Computed values

Compound	Space group	Method	Calculated energy gap [eV]
Sr5(BO3)3Cl	C222_1	HSE06	5.66
KCu2MoCl8	P-1	HSE06	0.68
Y3O4Cl	Cmcm	HSE06	5.70
CaSc	P4/nmm	r2SCAN	0.00